{"compound": "Al/Cu-terminated η2-CuAl(001) slab (axes b < c < a) with adsorbed atomic Si", "system": "surface cell area 1.23 nm²", "method": "r2SCAN+rVV10//rev-vdW-DF2", "remark": "not checked against measurements; lies above a mixture of thinner and denser layers in rev-vdW-DF2", "mean formation energy per adsorbate (8.1 per nm², against SiH4(g) and H2(g)) [eV]": 0.02}
{"compound": "copper dialuminide", "space_group": "I4/mcm", "system": "vacancy-mediated Co diffusion, Co_Al + V_Al start, lowest-energy pair with Co on the Cu site, rich limits from the elemental phases or spontaneous vacancy formation, competing phases ignored", "method": "optB86b-vdW on r2SCAN geometries", "remark": "the same calculation in r2SCAN missed its lab check; diffusion in real samples may be far faster", "activation energy of diffusion with equilibrium vacancies (Cu-rich) [eV]": 1.79, "activation energy of diffusion with equilibrium vacancies (Al-rich) [eV]": 2.03}
{"compound": "zinc monoxide", "system": "Ag substituting for Zn next to Al substituting for Zn, charge +1, spin 1/2, about C1 symmetry, nucleus: Zn with 4 O at 1.96 to 1.98 Å, 3.15 Å from the atom with the most spin", "method": "DD-PBE0 on HSE06 geometries", "remark": "the sign means little, as η is near 1", "quadrupole coupling eQVzz/h of ⁶⁷Zn [MHz]": -4.46}
{"compound": "hydroxylated (0001) slab of hexagonal La2O3 (OH coverage: 10.0 nm⁻²)", "system": "Hf atom (in C7H11HfN; bonded to N and 5 C, and to 2 O of the surface) of the adsorbed product of the step O-H* + O-Hf(C5H5)(NMe2)2* → (O)2Hf(C5H5)(NMe2)* + HNMe2 (earlier: HfCp(NMe2)3 binds at O-H and loses NMe2 as HNMe2), surface coverage 0.83 nm⁻²", "method": "r2SCAN ΔSCF on r2SCAN+rVV10 geometries", "remark": "not checked against measurements; one of several forms of this termination; the surface is metastable, as it has a lower form; the product may have lower forms; less sure for a transition metal in a compound", "initial-state part of the Hf 4f7/2 shift (relative to Hf bonded to 3 N and 5 C in gaseous HfCp(NMe2)3) [eV]": -0.52}